amorphous InGaZnO4 of low density (4.75 g/cm³), H atom (neighbours Ga at 1.65 Å (which has 3 O), In at 1.97 Å (4 O); nearest O at 2.59 and 2.74 Å) at an O vacancy holding one H (charge +1; as H on metal; the missing O was bonded to 2 In and 1 Ga; nearest metals Ga at 1.7 Å, In at 2.0 Å, In at 2.4 Å, Ga at 3.3 Å and Zn at 3.8 Å) by HSE06 on r2SCAN geometries (remark: such values missed their lab check, which had only other elements; a learned potential made the glass) → ²H NMR quadrupolar coupling parameter C_Q 0.084 MHz, asymmetry parameter η of the electric field gradient tensor 0.03